DFT results

At the HSE06 level, an Al interstitial (Al_i) in cubic Zn4SeS3 (No. 215) (ordered alloy) (remark: the guest may have taken a host atom's site) shows a distance from the Al atom to its nearest neighbour, S (charge +1) of 2.36 Å.